First-principles data

rev-vdW-DF2 run on Pt(PF3)2 on the Si-terminated PtSi(011) surface (axes b < a < c) with a precoverage of 10.1 Si per nm², 1.58 nm² of surface per periodic cell finished: nearest surface Si distance from adsorbate Pt = 2.41 Å, max. Pt-P bond length (adsorbate) = 2.27 Å, max. F-P bond length (adsorbate) = 1.59 Å